DFT results

[HSE06 hybrid DFT] V_N near the Si₃N₄/GaN interface on the polar faces of GaN, 6.0 Å into the GaN from interface 2 (N-face (000-1) GaN against Si₃N₄), site bonded to 4 Ga (remark: one site in one model; this method missed its lab check): isotropic 69Ga hyperfine splitting constant of the atom bearing the most spin density, in the +2 charge state = 47.6 MHz
[HSE06 hybrid DFT] an O vacancy near the interface of amorphous HfO2 on amorphous InGa3Zn2O8, 5.0 Å into the amorphous InGa3Zn2O8 from interface 2, at a site bonded to 2 Ga + 1 In (remark: one site in one model; this method missed its lab check): isotropic 69Ga hyperfine splitting constant of the atom bearing the most spin density, in the +1 charge state = 2809.7 MHz
[HSE06 hybrid DFT] oxygen vacancy with incorporated hydrogen near the interface between amorphous HfO₂ and the amorphous In₃GaZn₂O₈ beneath it, in the amorphous In₃GaZn₂O₈, 0.5 Å away from interface 1 (remark: one site in one model; the passivant doesn't stay bonded at the defect; this method missed its lab check): isotropic 69Ga hyperfine splitting constant of the atom bearing the most spin density, in the +2 charge state = 954.4 MHz
[HSE06 hybrid DFT] V_N defect in the interface region of Al₂O₃ on Al₀.₂₅Ga₀.₇₅N(0001), Al₂O₃ on Ga-face Al₀.₂₅Ga₀.₇₅N(0001), interface 1, 1.5 Å deep in the Al₀.₂₅Ga₀.₇₅N, 1 Al + 3 Ga neighbours (remark: one site in one model; this method missed its lab check): isotropic 69Ga hyperfine splitting constant of the atom bearing the most spin density, in the 0 charge state = 2493.6 MHz
[HSE06 hybrid DFT] O vacancy in the vicinity of the a-InGa₃Zn₂O₈/a-Al₂O₃ interface, at a depth of 2.8 Å in amorphous InGa₃Zn₂O₈ from interface 2, with 3 Ga and 1 Zn nearest neighbors (remark: one site in one model; this method missed its lab check): isotropic 69Ga hyperfine splitting constant of the atom bearing the most spin density, in the +1 charge state = 2599.9 MHz
[HSE06 hybrid DFT] Ga dangling bond back-bonded to three N atoms near the interface of Si₃N₄ on the polar faces of Al₀.₂₅Ga₀.₇₅N, in the Al₀.₂₅Ga₀.₇₅N layer, 0.6 Å from its metal-polar (0001) boundary with Si₃N₄ (interface 1) (remark: one site in one model; this method missed its lab check): isotropic 69Ga hyperfine splitting constant of the atom bearing the most spin density, in the 0 charge state = 2463.4 MHz
[HSE06 hybrid DFT] O vacancy in the vicinity of the a-InGaZn₄O₇/a-HfO₂ interface, at a depth of 6.7 Å in amorphous InGaZn₄O₇ from interface 1, with 2 Ga and 1 Zn nearest neighbors (remark: one site in one model; this method missed its lab check): isotropic 69Ga hyperfine splitting constant of the atom bearing the most spin density, in the +1 charge state = 1556.9 MHz
[HSE06 hybrid DFT] an O vacancy with added H near the interface of amorphous Al2O3 on amorphous InGaZnO4, 0.2 Å into the amorphous InGaZnO4 from interface 1 (remark: one site in one model; the passivant doesn't stay bonded at the defect; its depth differs with its charge; this method missed its lab check): isotropic 69Ga hyperfine splitting constant of the atom bearing the most spin density, in the +2 charge state = 3449.0 MHz
[HSE06 hybrid DFT] V_N defect in the interface region of SiO₂ on GaN(1-100), 1.8 Å from interface 2 on the GaN side, site with 4 Ga neighbors (remark: one site in one model; the defect moves or rebonds away from this site; a charge may be bound only by the small cell; this method missed its lab check): isotropic 69Ga hyperfine splitting constant of the atom bearing the most spin density, in the +2 charge state = 1197.0 MHz
[HSE06 hybrid DFT] O vacancy in the vicinity of the a-InGaZn₄O₇/a-Al₂O₃ interface, at a depth of 5.0 Å in amorphous InGaZn₄O₇ from interface 1, with 1 Ga and 3 Zn nearest neighbors (remark: one site in one model; this method missed its lab check): isotropic 69Ga hyperfine splitting constant of the atom bearing the most spin density, in the +1 charge state = 1668.1 MHz
[HSE06 hybrid DFT] O vacancy in the vicinity of the a-InGaZnO₄/a-SiO₂ interface, at a depth of 6.4 Å in amorphous InGaZnO₄ from interface 1, with 1 Ga, 1 In and 1 Zn nearest neighbors (remark: one site in one model; this method missed its lab check): isotropic 69Ga hyperfine splitting constant of the atom bearing the most spin density, in the +1 charge state = 1490.4 MHz
[HSE06 hybrid DFT] N vacancy near the pseudomorphic Al₀.₂₅Ga₀.₇₅N/GaN(0001) interface, Al₀.₂₅Ga₀.₇₅N side of interface 1, which is the Ga-polar (0001) face of GaN, 6.1 Å in, 1 Al + 3 Ga nearest neighbours (remark: one site in one model; this method missed its lab check): isotropic 69Ga hyperfine splitting constant of the atom bearing the most spin density, in the +2 charge state = 82.4 MHz
[HSE06 hybrid DFT] interstitial H near the interface of Al2O3 on GaN(0001), 1.3 Å into the GaN from interface 1, the Ga face, (0001), of GaN against Al2O3, bonded to 1 N at charge +1, bonded to 1 Ga at charge -1 (remark: one site in one model; the H stays a proton, with its electrons on the stack's own atoms; this method missed its lab check): isotropic 69Ga hyperfine splitting constant of the atom bearing the most spin density, in the 0 charge state = 3619.3 MHz
[HSE06 hybrid DFT] an N vacancy near the interface of pseudomorphic Al0.5Ga0.5N on GaN(0001), 1.0 Å into the Al0.5Ga0.5N from interface 1, the Ga face, (0001), of GaN against Al0.5Ga0.5N, at a site bonded to 1 Al + 3 Ga (remark: one site in one model; this method missed its lab check): isotropic 69Ga hyperfine splitting constant of the atom bearing the most spin density, in the 0 charge state = 1219.0 MHz